Simulation summary

stannite Cu₂HgSiTe₄ in I4̄2m, under uniaxial strain of +0.75% in the [110] direction
functional: r²SCAN
computed band gap: 0.23 eV

InGaNAs in Cm
functional: PET-MAD-S 1.6 (machine-learned potential)
formation energy from the elements: -0.13 eV/atom

B₂NAs in P3m1, 2 GPa
functional: rev-vdW-DF2
cell parameter a: 2.739 Å
cell parameter along the c axis: 19.53 Å
crystal density: 4.339 g/cm3
mean nearest-neighbour distance: 1.774 Å
first-shell ⟨d⟩ at the As site: 2.067 Å

K2MnPI in Ima2, spins alternating (110) planes
functional: HSE
computed band gap: 1.90 eV